Calculated properties

Compound	Symmetry	Case	Method	Remark	Result
ZrPt₂S₃Se₃	#156	at 2 GPa	optPBE-vdW	-	DOS near EF (about ±0.2 eV) 0.111 states/eV per atom
AlAgZn	P-6m2	-	PET-MAD-S 1.6 (machine-learned potential)	doubtful: the cell is unstable against strain in DFT	elastic stiffness constant C11 106.1 GPa; elastic stiffness constant C12 107.6 GPa; elastic stiffness constant C13 56.48 GPa; elastic stiffness constant C33 134.2 GPa; elastic stiffness constant C44 -4.55 GPa